First-principles data

formula; symmetry; method; remark; magnetic moment [μ_B/atom]
AcCdIn; C2/m; DFT (r2SCAN); -; 0.00
Tb2Co2Tl; Cmmm; DFT (r2SCAN); 4f moments left out; 0.00
α-anhydrous cadmium sulfate; Pmn2_1; r²SCAN+rVV10; -; 0.00
PtNi2B; Cmcm; DFT (r2SCAN); -; 0.00
AlScMgO4; P2_1/m; r²SCAN+rVV10; -; 0.00
Aurivillius-phase barium bismuth tantalate; I4/mmm; hybrid DFT (HSE06); -; 0.00
Ta3Ga2; P4/mbm; DFT (r2SCAN); -; 0.00
ZrSnSe4; P-3m1; r²SCAN+rVV10; -; 0.00
MgFe2PdO6; R3; hybrid DFT (HSE06); -; 0.00
Bi2CuSe4O12; P2_1/c; DFT (r2SCAN); the magnetic order is undecided; 0.05
KSbO3 (potassium metaantimonate); R-3; HSE06+D3; -; 0.00
Rb2Sb3Te6; C2/m; r²SCAN+rVV10; -; 0.00
In4Sb3As; P-43m; r²SCAN+rVV10; -; 0.00
AlW3V4; Pmmm; DFT (r2SCAN); -; 0.00
SrTeO4 (strontium tellurate); Pbcn; hybrid DFT (HSE06); -; 0.00
Nb2Sb24O41; P222; DFT (r2SCAN); -; 0.00